CsInBr2 (No. 166) | GGA-PBEsol | formation energy from the elements -1.3 eV per atom
CrCo2 (No. 69) | r²SCAN | formation energy from the elements 0.4 eV per atom
Pd3PtAg4 (C222) | GGA-PBEsol | formation energy from the elements 0.0 eV per atom
KGeP (No. 160) | r²SCAN | formation energy from the elements -0.4 eV per atom
NaBaLaI6 (P3) | r²SCAN | formation energy from the elements -1.9 eV per atom
ordered Mo0.5W0.5Se3 (No. 12) | r²SCAN | formation energy from the elements -0.3 eV per atom
Sr2OI2 (Ibam) | r²SCAN+D3(BJ) (remark: doubtful: it includes the strain energy of another functional's geometry) | formation energy from the elements -2.6 eV per atom
AgAlSSe (Pm) | rVV10 | formation energy from the elements -0.6 eV per atom
RbAgF2 (R-3m) | GGA-PBEsol | formation energy from the elements -1.8 eV per atom
BaMg3Te4 (No. 194) | SevenNet-0 (machine-learned potential) | formation energy from the elements -1.0 eV per atom
NiSi (No. 194) | GGA-PBEsol | formation energy from the elements 0.0 eV per atom [observed: NiSi (Pnma): formation enthalpy -83.9 kJ/mol (298 K)]
RuAuSn4 (No. 123) | r²SCAN | formation energy from the elements -0.1 eV per atom
In3Ga3As2Sb4 (P3m1) | GGA-PBEsol | formation energy from the elements -0.1 eV per atom
LaCu4Zn2 (No. 139) | r²SCAN | formation energy from the elements -0.2 eV per atom
TiAuZnAl (No. 216) | r²SCAN+SOC | formation energy from the elements -0.3 eV per atom
MgRh5 (P-62m) | r²SCAN | formation energy from the elements -0.1 eV per atom